First-principles data

[HSE06] AlN, (Sc_{Al} + N_{i}) complex, charge +2, spin 1/2, about Cs symmetry, nucleus: N with 4 Al at 1.84 to 1.91 Å, 3.02 Å from the atom with the most spin, mean of 2 alike: isotropic part of the nitrogen-14 hyperfine tensor = 2.20 MHz, dipolar hyperfine coupling T of ¹⁴N (A∥ = A_iso + 2T) = 0.97 MHz, net unpaired spin inside the atomic Voronoi polyhedron = 0.016 electrons, local s-channel spin population (PAW-sphere projection) = 0.001 electrons, net p-electron spin within the atom's projector augmented-wave sphere = 0.011 electrons
[r²SCAN on HSE06 geometries] hexagonal BN, (Si_{B} + V_{B}) complex, at the measured lattice, charge -3, spin 1/2, about C1 symmetry, nucleus: N with 2 B at 1.41 to 1.45 Å and 1 Si at 1.71 Å, 1.71 Å from the atom with the most spin (remark: in a test radical the isotropic part was over 25% off the all-electron value): isotropic part of the nitrogen-14 hyperfine tensor = 6.64 MHz, dipolar hyperfine coupling T of ¹⁴N (A∥ = A_iso + 2T) = 1.89 MHz